Simulation summary

Compound  Space group  Case  Theory  Result
HfSSeTe₂Zr  Pm  (1+1) SL  LDA  electronic density of states near the Fermi level (within about 0.4 eV) 0.239 states/eV per atom
MoNbSe₄  P-6m2  -  r2SCAN  electronic density of states near the Fermi level (within about 0.4 eV) 0.374 states/eV per atom
CoGe₄Ni  P4/mmm  -  PBE  electronic density of states near the Fermi level (within about 0.4 eV) 0.339 states/eV per atom
CoFePSSb₂  Pm  (1+1) SL  RPBE  electronic density of states near the Fermi level (within about 0.4 eV) 0.392 states/eV per atom; spin polarisation near the Fermi level -21.29 %; highest spin magnetic moment among all atomic sites 0.813 Bohr magnetons